First-principles data

When a neutral missing gallium atom (VGa) in tetragonal In2GaAlN4 in P-42m (calculated in a cell of 32 atoms) is calculated with PBEsol+SOC, the total magnetic moment per cell is 2.999 μ_B, the largest local magnetic moment (spin contribution) is 0.400 μ_B and the largest single-atom μ_orb (magnitude) is 0.001 μ_B.

We ran DFT-PBEsol on a neutral missing hydrogen atom (VH) in hexagonal LiF2H in P6_3/mmc (calculated in a cell of 32 atoms) and found that its total magnetic moment per cell is 1 μ_B and its largest local magnetic moment (spin contribution) is 0.460 μ_B.

We ran vdW-DF-cx on indium on the magnesium site (InMg) (4-fold site) in trigonal Mg2Zn4S5Te in P3 (site fraction 1/6) and found that its total magnetic moment per cell is 0.926 μ_B and its largest local magnetic moment (spin contribution) is 0.311 μ_B.

We ran DFT-HSE06 on iodine on the chlorine site (ICl) in a sheet of OsO2Cl2 (site fraction 1/8) (remark: doubtful: the cells may be in different spin or electronic states, so their differences needn't come from the stated change) and found that its total magnetic moment per cell is 7.5 μ_B.

When phosphorus on the oxygen site (PO) in monoclinic Li5AuO4 in C2/m (site fraction 1/16) is calculated with BEEF-vdW, the total magnetic moment per cell is 1 μ_B and the largest local magnetic moment (spin contribution) is 0.338 μ_B.

When Na substituting for Sn in Sn6SiO8 in I-4m2 (1 in 12) is calculated with TASK (remark: doubtful: the moment doesn't fit the electron count, so bands are partly filled on this k-mesh), the total magnetic moment per cell is 0.778 μ_B and the largest local magnetic moment (spin contribution) is 0.061 μ_B.

When a neutral nitrogen self-interstitial (N_{i}) in orthorhombic In6NP5 in Pmm2 (calculated in a cell of 24 atoms) is calculated with r2SCAN+D3(BJ), the total magnetic moment per cell is 1 μ_B and the largest local magnetic moment (spin contribution) is 0.233 μ_B.

When manganese on the ruthenium site (MnRu) in cubic RuPd7 in Fm-3m (site fraction 1/4) is calculated with DFT-r2SCAN (remark: doubtful), the total magnetic moment per cell is 7.206 μ_B.

When nitrogen on the oxygen site (NO) in cubic K2LaO6I in Fm-3m (4.17% N substitution) is calculated with DFT-r2SCAN, the total magnetic moment per cell is 1 μ_B and the largest local magnetic moment (spin contribution) is 0.636 μ_B.

When S substituting for O (next to 2 Cr, 1 Sc and 1 Zn) in ScZnCrO4 in Imma (1 in 16) is calculated with LDA+U, the total magnetic moment per cell is 0.000 μ_B and the largest local magnetic moment (spin contribution) is 2.779 μ_B.

We ran r2SCAN+D3(BJ)-ATM on silicon on the phosphorus site (SiP) (site 4 of 5) in monoclinic In4Al2NP5 in Pm (site fraction 1/10) (remark: doubtful: the moment doesn't fit the electron count, so bands are partly filled on this k-mesh) and found that its total magnetic moment per cell is 0.631 μ_B and its largest local magnetic moment (spin contribution) is 0.153 μ_B.

We ran DFT-r2SCAN on a neutral missing indium atom (VIn) (next to 1 N) in trigonal In3NP2 in P3m1 (in-plane biaxial strain of +0.8%, (0001) orientation (pseudocubic {111}), 24-atom simulation cell) (remark: doubtful: the moment doesn't fit the electron count, so bands are partly filled on this k-mesh) and found that its total magnetic moment per cell is 1.103 μ_B and its largest local magnetic moment (spin contribution) is 0.654 μ_B.

When rhodium on the lead site (RhPb) in beta-plumbic oxide in P4_2/mnm (site fraction 1/8) is calculated with rSCAN (remark: doubtful), the total magnetic moment per cell is 1.074 μ_B.

We ran DFT-PBEsol on niobium on the zinc site (NbZn) in stannite-type Cu2ZnSiTe4 (site fraction 1/4) (remark: doubtful: the moment doesn't fit the electron count, so bands are partly filled on this k-mesh) and found that its total magnetic moment per cell is 0.740 μ_B and its largest local magnetic moment (spin contribution) is 0.511 μ_B.

When a neutral fluorine self-interstitial (F_{i}) in trigonal CsScHgF6 in P312 (calculated in a cell of 27 atoms) is calculated with DFT-r2SCAN, the total magnetic moment per cell is 1 μ_B and the largest local magnetic moment (spin contribution) is 0.308 μ_B.

We ran SCAN on indium on the calcium site (InCa) (site 1 of 2) in rhombohedral NaCa2AgBr6 in R3 (site fraction 1/6) and found that its total magnetic moment per cell is 1 μ_B and its largest local magnetic moment (spin contribution) is 0.347 μ_B.

We ran BEEF-vdW on ruthenium on the chromium site (RuCr) in cubic CrIr3 in Pm-3m (site fraction 1/8) (remark: doubtful) and found that its total magnetic moment per cell is 10.49 μ_B.

We ran DFT-PBEsol on S substituting for F in K4H3F in Pm-3m (1 in 4) and found that its total magnetic moment per cell is 1 μ_B and its largest local magnetic moment (spin contribution) is 0.266 μ_B.

We ran DD-r2SCANH on ruthenium on the silver site (RuAg) in stannite AZTS (site fraction 1/10) and found that its total magnetic moment per cell is 3 μ_B and its largest local magnetic moment (spin contribution) is 2.452 μ_B.

When a neutral missing arsenic atom (VAs) (site 2 of 3) in trigonal In8P5As3 in P3m1 (calculated in a cell of 48 atoms) is calculated with DFT-PBEsol (remark: doubtful), the total magnetic moment per cell is 0.333 μ_B and the largest local magnetic moment (spin contribution) is 0.030 μ_B.

We ran r2SCAN+D3(BJ)-ATM on arsenic on the oxygen site (AsO) (3-fold site) in monoclinic Ba3WO6 (tribarium tungstate) in C2/m (site fraction 1/24) and found that its total magnetic moment per cell is 1 μ_B and its largest local magnetic moment (spin contribution) is 0.509 μ_B.

We ran DFT-r2SCAN on phosphorus on the tellurium site (PTe) (site 1 of 2) in monoclinic Ag2Ga2STe3 in C2 (site fraction 1/12) and found that its total magnetic moment per cell is 1 μ_B and its largest local magnetic moment (spin contribution) is 0.275 μ_B.

We ran r2SCAN+rVV10 on a neutral missing iodine atom (VI) (next to 1 Mn) in tetragonal Cs3MnI5 in I4/mcm (calculated in a cell of 36 atoms) and found that its total magnetic moment per cell is 19 μ_B and its largest local magnetic moment (spin contribution) is 4.508 μ_B.

We ran mBEEF on gold on the magnesium site (AuMg) in cubic Mg6SnO8 in Fm-3m (site fraction 1/24) and found that its total magnetic moment per cell is 0.999 μ_B and its largest local magnetic moment (spin contribution) is 0.510 μ_B.

When Cd substituting for V in scheelite-type ScVO4 in I41/a (1 in 4) is calculated with DFT-r2SCAN, the total magnetic moment per cell is 1 μ_B and the largest local magnetic moment (spin contribution) is 0.719 μ_B.

When bismuth on the calcium site (BiCa) in orthorhombic CaMg3O4 in Cmmm (site fraction 1/6) is calculated with DFT-PBEsol, the total magnetic moment per cell is 1 μ_B and the largest local magnetic moment (spin contribution) is 0.158 μ_B.

When Pt substituting for In in CuAu-ordered CuInS2 in P-4m2 (1 in 8) is calculated with PBEsol+SOC (remark: doubtful), the total magnetic moment per cell is 0.245 μ_B, the largest local magnetic moment (spin contribution) is 0.075 μ_B and the largest single-atom μ_orb (magnitude) is 0.027 μ_B.

When a neutral missing hydrogen atom (VH) (site 2 of 2) in trigonal NaAcFeH6 in P3m1 (calculated in a cell of 27 atoms) is calculated with DFT-PBEsol, the total magnetic moment per cell is 1 μ_B and the largest local magnetic moment (spin contribution) is 0.420 μ_B.

When a neutral Mo vacancy (site 1 of 3) in Mo3VSe4Te4 in P3m1 (36-atom cell) is calculated with r2SCAN+rVV10, the total magnetic moment per cell is 3.006 μ_B and the largest local magnetic moment (spin contribution) is 1.115 μ_B.

When germanium on the oxygen site (Ge_{O}) (site 7 of 9) in monoclinic Ba2V3O9 in P2_1 (site fraction 1/18) is calculated with DFT-PBEsol, the total magnetic moment per cell is 2 μ_B and the largest local magnetic moment (spin contribution) is 1.079 μ_B.

When tin on the gallium site (SnGa) (site 2 of 6) in trigonal Ga6P5Sb in P3m1 (site fraction 1/24) is calculated with r2SCAN+rVV10 (remark: doubtful), the total magnetic moment per cell is 0.000 μ_B and the largest local magnetic moment (spin contribution) is 0.000 μ_B.

When vanadium on the silicon site in monoclinic Cu2SiS3 (site fraction 1/6) is calculated with r2SCAN+rVV10, the total magnetic moment per cell is 1 μ_B and the largest local magnetic moment (spin contribution) is 1.282 μ_B.